1T-CrTe2 [P-3m1] by rVV10 => volume 27 Å³/atom
Ta3Si5Ge [C2] by r²SCAN => density of states within about 0.4 eV of the Fermi level 0.282 states/eV per atom
KFeSe2 [C2/c], (001) surface, 10.4 Å film by PBE (remark: not the ground state) => surface energy 0.4 J/m2
ordered NbAs0.75P0.25 [Cm] by r²SCAN => shortest distance between two atoms 2.544 Å
NbSnS3Se [Cm] by r2SCAN+D3(BJ) => energy of formation -0.8 eV/atom
Ti2CN [R-3m], Zr-for-Ti substitution, dopant: Zr, 12.5% by PBE => density of states within about 0.4 eV of the Fermi level 0.324 states/eV per atom
MoSeTe [P-3m1] by PBE0@PBE => calculated smallest direct gap 2.433 eV
VScSi4, (110)-oriented film, slab thickness of about 8 Å, indexed in the ordered cell, Sc atoms nearest the surface replaced with La by PBEsol (remark: doubtful: the cells may differ in a second way, such as a distortion that only some of them made, so their differences needn't come from the stated change) => work function 3.5 eV
chalcopyrite BeSnAs2 [I-42d], neutral As-on-Sn antisite, 32-atom cell by r²SCAN => calculated gap between filled and empty levels 0.000 eV
SnSSe [P3m1], N substituting for S (site 1 of 2), 1 in 8 by PET-OMat-S+D3(BJ) (machine-learned potential) => substitution energy 2.7 eV
ordered Ta0.75Nb0.25 [Fm-3m] by r²SCAN => volume 18 Å³/atom
Hg2AsI [R3m] by LDA (remark: without LO-TO splitting) => top optical phonon 198 cm-1
AlB2P3 [P3m1], (11-20) surface, 3.4 Å film by HSEsol => ionization energy 6.2 eV
Si4GeC [Pm] by PBEsol => mean distance from C to its nearest neighbour 1.540 Å, mean distance from Ge to its nearest neighbour 2.044 Å
NiRu [R-3m], neutral B interstitial, 32-atom supercell by r²SCAN => density of states within about 0.4 eV of the Fermi level 1.246 states/eV per atom
(110) ordered PbS0.2Se0.8 surface [I4/mmm], 6.1 Å slab by PBEsol => ionization energy 4.4 eV